DFT results

We ran PET-OMat-S (machine-learned potential) on BaCaIrAgN in #74 (under biaxial strain of +0.5% in the (001) plane) (remark: without LO-TO splitting) and found that its highest optical phonon frequency at Γ is 791 1/cm.